HSEsol run on SnFBr (space group #11) finished: calculated band gap = 3.2 eV
PBEsol+DMFT run on MgSc3Fe2(1 1 0) (space group #123), 6.6 Å thick film finished: calculated band gap = 0.0 eV
PBEsol run on CaZnAl, (100) film, about 9 Å thick (on the ordered crystal's own axes), with Mg for the outermost Al finished: calculated band gap = 0.0 eV
r²SCAN+rVV10 run on Ti2CoCu (space group P4mm) finished: calculated band gap = 0.0 eV
PBEsol run on Zr2Ni2Sn (space group #136) finished: calculated band gap = 0.0 eV
HSE06 run on CsK2At3(10-10) (space group #164), 9.0 Å thick film finished: calculated band gap = 3.1 eV
SOGGA run on YGe2NbO6(0 1 0) (space group #38), 12.4 Å thick film finished: calculated band gap = 2.7 eV
HSE06 run on carbon nitride imide (HC2N3), (1 1 0) surface plane, 11.6 Å thick film finished: calculated band gap = 4.5 eV
PBEsol run on Mn4Co8Sn3Pb (space group #221) finished: calculated band gap = 0.0 eV
PBEsol+DMFT run on BaSr2Fe3O9 (space group #164) finished: calculated band gap = 0.0 eV
HSE06 run on Y2NiN2 (space group #139) finished: calculated band gap = 0.0 eV
r2SCAN run on MnCu4S5(1 0 0) (space group #82), 4.0 Å thick film finished: calculated band gap = 0.0 eV
HSE06 run on PbSnS2 (space group #164) finished: calculated band gap = 0.2 eV [measured: PbSnS2 (Pnma): optical gap 1.05 eV]
HSEsol run on Pd4Ag3Ga(1 0 0) (space group #139), 8.3 Å thick film finished: calculated band gap = 0.0 eV
HISS run on Sr2RuH6(1 1 0) (space group #225), 10.6 Å thick film finished: calculated band gap = 3.5 eV
HISS+SOC run on ScZnIn2, slab cut parallel to the (001) plane, approximately 7 Å in thickness, {0001}-oriented in the parent hexagonal frame, gallium in place of the outermost indium finished: calculated band gap = 0.0 eV
HISS run on Ga3BN3P(11-20) (space group #156), 6.4 Å thick film finished: calculated band gap = 2.6 eV
HISS run on half-Heusler ZrPdGe(1 1 0) (space group #216), 4.3 Å thick film finished: calculated band gap = 0.9 eV
HSE06 run on MnAsSe4 (space group P-1) finished: calculated band gap = 0.0 eV
HSE06 run on Mg2GaIn3O8 (space group #160) finished: calculated band gap = 3.0 eV
r2SCAN run on Ta6Ru5Rh, slab cut parallel to the (100) plane, ~12 Å slab cut parallel to {110} of the tetragonal parent structure, with Mn occupying the outermost Ru sites finished: calculated band gap = 0.0 eV
HISS run on Hf3C2(11-20) (space group #166), 8.2 Å thick film finished: calculated band gap = 0.0 eV
LDA run on SrCaAu2Zn2 (space group P-3m1), (11-20) surface, 11.3 Å film finished: calculated band gap = 0.0 eV
HSE12s run on MnPt7Si2(1 0 0) (space group #139), 5.9 Å thick film (remark: not the ground state) finished: calculated band gap = 0.0 eV